{"formula": "interstitial zinc near the interface between amorphous SiO2 and amorphous InGaZnO4 in model 2", "case": "site in a-SiO2 at 0.7 Å from interface no. 1, coordinated by 4 O in the +2 state and by 4 O in the 0 state", "xc": "DFT (r2SCAN)", "remark": "one site in one model; one charge is only metastable; includes a wider rearrangement of the stack; the same calculation in HSE06 missed its lab check", "E_t − E_v (+2/+1), a-InGaZnO4 [eV]": 2.51, "E_t − E_v (+2/0), a-InGaZnO4 [eV]": 1.85}
{"formula": "W_Ga-H complex near the a-HfO2/a-InGaZnO4 interface", "case": "within non-crystalline InGaZnO4, 1.4 Å from interface no. 1", "xc": "hybrid DFT (HSE06)", "remark": "one site in one model; one charge is only metastable; not checked against measurements", "E_t − E_v (+1/0), a-InGaZnO4 [eV]": 3.70}